compound; symmetry; case; method; remark; result; experiment
tetragonal CsLiI2 (cesium lithium iodide); P4/nmm, no. 129; -; r2SCAN; -; cell volume per atom 42.1 Å3/atom; -
Ti2TaMn; P4/mmm; (110) surface, 4.2 Å film; rev-vdW-DF2; -; D(E) averaged from about 0.2 eV below to about 0.2 eV above EF 1.278 states/eV per atom; -
Ba2LaAg6; -; (10-10) film, about 7 Å thick ({11-20} on the underlying hexagonal axes), with Cd for the outermost Ag; HISS; -; E_vac − EF 3.18 eV; -
tetragonal MnPd3Ga2 intermetallic; P4/mmm, no. 123; (110) surface plane, 6.6 Å film; HSE06; -; "spin polarisation in the vicinity of the Fermi level -10.32 %; maximum spin magnetic moment on a single atom 4.554 μ_B"; -
VWPd4; P4/mmm; (110) surface, 5.8 Å film; PBEsol; -; D(E) averaged from about 0.2 eV below to about 0.2 eV above EF 0.957 states/eV per atom; -
rhombohedral HfPd3 intermetallic; R-3m, no. 166; (0001) surface plane, 18.3 Å film; r2SCAN; doubtful; shortest interatomic contact 2.703 Å; -
Cu2Al; P-3m1; -; r2SCAN; -; enthalpy of formation -0.22 eV per atom; Cu2Al (γ): formation enthalpy = -68.9 kJ/mol
monoclinic ScGaAl2N4 (scandium gallium aluminum nitride); Pm, no. 6; -; r2SCAN; -; cell volume per atom 11.6 Å3/atom; -
LaPdGaAl; R3m; (11-20) surface, 8.5 Å film; BLYP; -; calculated energy band gap 0.00 eV; -
defect chalcopyrite zinc gallium selenide; I-4, no. 82; In incorporated on the Zn sublattice (In_Zn), 1 in 5; r2SCAN; -; "unit cell dimension a 5.650 Å; unit-cell parameter c 10.93 Å; mean dopant–neighbour distance over the 4 closest atoms 2.706 Å; relative change in mean atomic volume 2.973 %"; -
InAu2Sb; Pmmn; (100) surface, 6.6 Å film; PBEsol; -; D(E) averaged from about 0.2 eV below to about 0.2 eV above EF 0.343 states/eV per atom; -
rhombohedral MgHgI2 (magnesium mercury iodide); R-3m, no. 166; (11-20) surface plane, 8.2 Å film; PBEsol; doubtful: the cells may differ in a second way, such as a distortion that only some of them made, so their differences needn't come from the stated change; γ_surf 0.11 J/m2; -
monoclinic Ir2Co2NiAl5 intermetallic; P2/m, no. 10; (110) surface plane, 10.6 Å film; optB86b-vdW; -; E_vac − EF 4.59 eV; -
trigonal Ca3Au2Zn2Sb4 (calcium gold zinc antimonide); P-3m1, no. 164; neutral antisite Sb on the Zn sublattice (Sb_Zn), 44-atom cell, from the pure elements; MACE-MPA-0 (machine-learned potential); -; E_f 1.19 eV; -
In8TeS2Se5; Pm; sheet, 1 layer; MACE-MPA-0+D3(BJ) (machine-learned potential); -; enthalpy of formation -0.43 eV per atom; -
VCo3; Pm-3m; Mo substituting for V, 1 in 8; r2SCAN; -; D(E) averaged from about 0.4 eV below to about 0.4 eV above EF 0.791 states/eV per atom; -
rhombohedral Pd2CuIn4 intermetallic; R-3m, no. 166; -; HSE06; -; D(E) averaged from about 0.2 eV below to about 0.2 eV above EF 0.358 states/eV per atom; -
orthorhombic VMo2TaS8 (vanadium molybdenum tantalum sulfide); Imm2, no. 44; neutral S vacancy defect (Va_S) (site 3 of 4), 24-atom cell, from the pure elements; LDA; doubtful: it includes the strain energy of another functional's geometry; E_f 3.83 eV; -
monoclinic HfPt2S2Se4; C2/m, no. 12; two-dimensional structure, 1 layer; HSE06+D3; -; calculated minimum direct band gap 2.050 eV; -
triclinic Zr5W intermetallic; P-1, no. 2; -; PET-OMat-S (machine-learned potential); -; cell volume per atom 21.9 Å3/atom; -
CaY4Pt5 intermetallic; -; (101) thin film, about 10 Å thick ({510} on the underlying cubic axes), with Ni for the outermost Pt; HSE06; -; E_vac − EF 3.49 eV; -
monoclinic In6GaPAs6; Cm, no. 8; Sn incorporated on the As sublattice (Sn_As) (site 2 of 6), 1 in 18; PET-OMat-S (machine-learned potential); -; energy of substitution 1.25 eV; -
tetragonal magnesium tin nitride; I-42d, no. 122; (110) surface plane, 3.4 Å film; r2SCAN; -; γ_surf 1.59 J/m2; -
AgCu3Al6; P3m1; Si substituting for Al (site 2 of 6), 1 in 18; HSE06; -; D(E) averaged from about 0.4 eV below to about 0.4 eV above EF 0.243 states/eV per atom; -
orthorhombic Au2Ag3 intermetallic; Immm, no. 71; (010) surface plane, 6.1 Å film; r2SCAN; -; "⟨dNN⟩ 2.866 Å; slab thickness between the outermost nuclei 4.076 Å; shortest interatomic contact 2.859 Å"; -
Sc4PtCu2Ga; R-3m; -; PET-OMAD-S (machine-learned potential); -; "Hill-averaged shear modulus GH 45.27 GPa; polycrystalline Young's modulus (Hill) 118.2 GPa; elastic stiffness c11 172.1 GPa; elastic stiffness c12 73.37 GPa; elastic stiffness c13 57.37 GPa; elastic stiffness c33 189.1 GPa"; -
monoclinic Mo3Al8 intermetallic; C2/m, no. 12; Ga incorporated on the Al sublattice (Ga_Al) (site 4 of 4), 1 in 24; PBEsol; doubtful: the average over energy may be far from the value at the Fermi level itself, and can even change the other way; D(E) averaged from about 0.4 eV below to about 0.4 eV above EF 0.202 states/eV per atom; -
monoclinic Co2PtNi8 intermetallic; C2/m, no. 12; (100) surface plane, 18.4 Å film; HSEsol; -; net magnetic moment μ 1.01 μB per atom; -
tetragonal Sc2IrPd3Si4 (scandium iridium palladium silicide); P-4m2, no. 115; neutral Si vacancy defect (v_Si) (site 2 of 3), 40-atom cell, from the pure elements; PBEsol; -; E_f 1.41 eV; -
orthorhombic Cs2AgVS4 (cesium silver vanadium sulfide); Fddd, no. 70; (010) surface plane, 7.0 Å film; LDA; -; calculated minimum direct band gap 1.532 eV; -
orthorhombic MgCdTe2 (magnesium cadmium telluride); Pmc21, no. 26; (110) surface plane, 7.9 Å film; HSE12s; -; ionization potential 6.12 eV; -
FeSi-type PdAl; -; vanadium incorporated on the Pd sublattice, 12.5% V; PBEsol+DMFT; -; "largest screened d-shell local moment in the paramagnetic phase 3.075 μ_B; max. instantaneous d moment 3.338 μ_B"; -